First-principles data

Fe3Ni (I4/mmm), Au on the Fe site (Au_Fe) (site 1 of 2), 1 in every 27 substituted by DFT-PBEsol -> substitution energy 0.21 eV
Ga6AlAs4Sb3 (P1), neutral Ga vacancy (V_Ga) (site 6 of 6), supercell of 28 atoms by DFT (r2SCAN) -> mean outward shift of the defect site's first shell of neighbours -0.291 Å, largest shift of a host atom 0.469 Å
AgAl(001) slab (Fd-3m), film 6.0 angstroms in thickness by HISS -> calculated band gap 0.00 eV
CaRuRhC2 (I-4m2) by DFT (LDA) -> density of states within about 0.2 eV of the Fermi level 0.352 states/eV per atom